First-principles data

ordered NbAs$_{0.5}$P$_{0.5}$ (Imm2), +2% biaxial strain in the (001) plane | PET-OMAD-S (machine-learned potential) (remark: without LO-TO splitting) | highest-frequency Γ mode without LO–TO splitting 351 cm-1
Pt$_7$Hf$_4$Ge$_6$ (Im$\bar{3}$m), on the lattice of Hf4Co7Ge6 | PBE | electronic density of states near the Fermi level (within about 0.4 eV) 0.643 states/eV per atom
NbAlO$_4$ (P$\bar{4}$m2) | PW91 (remark: doubtful: it includes the strain energy of another functional's geometry) | heat of formation -2.7 eV/atom
ordered CaSe$_{0.5}$Te$_{0.5}$ (P$\bar{6}$m2) | PBEsol | heat of formation -1.8 eV/atom
ordered W$_{0.5}$Mo$_{0.5}$S$_2$, 2D form, -1.5% biaxial strain in its plane | PBE | avg. NN distance r$_{NN}$ 2.405 Å | separation of the outermost nuclei along the surface normal 3.168 Å | shortest Mo nearest-neighbour distance 2.405 Å | largest Mo–ligand distance in the first coordination shell 2.410 Å
zinc-blende ScN | HSE06 | computed energy gap 3.6 eV [expt.: ScN (Fm-3m): band gap 0.9 eV]
Sn$_2$Ni$_3$Sb$_2$ (Cm), +2% biaxial strain in the (001) plane | LDA | lattice parameter a 12.28 Å | b-axis length 4.071 Å | c-axis lattice parameter 5.118 Å | mass per unit volume 8.792 g/cc | avg. NN distance r$_{NN}$ 2.564 Å | shortest Sn nearest-neighbour distance 2.527 Å
L12 NiFe$_3$ (Pm$\bar{3}$m) | LDA | electronic density of states near the Fermi level (within about 0.2 eV) 1.615 states/eV per atom | average Fermi velocity 2.380 10⁵ m/s | spin polarization near E$_F$ 31.33 % | maximum local spin moment 1.614 μ_B
1T-HfSe2 (P-3m1), -0.8% biaxial strain in the (0001) plane | PET-OMAD-S+D3(BJ) (machine-learned potential) | minimum optical phonon frequency ω$_{min}$ at the Γ point (imaginary modes negative) 107.0 cm-1
CdZnSe2 (P3m1), +1% uniaxial strain along [0001] | PBE+D3(BJ) | harmonic average of the effective mass of holes over crystal directions 0.200 m₀ | strain energy per atom 0.650 meV per atom | uniaxial tensile stress (negative in compression) 0.795 GPa
Pb$_2$MnTiSi$_2$ (C2/m) | SCAN | electronic density of states near the Fermi level (within about 0.2 eV) 0.524 states/eV per atom | spin polarization near E$_F$ -20.19 % | maximum local spin moment 4.019 μ_B
YAuSb2 (P4/nmm) | PBEsol | mass per unit volume 9.445 g/cc | avg. NN distance r$_{NN}$ 2.983 Å | lattice parameter a 4.358 Å | c-axis lattice parameter 9.802 Å | mean distance d$_{avg}$ of the 12 nearest atoms from the Y site 3.235 Å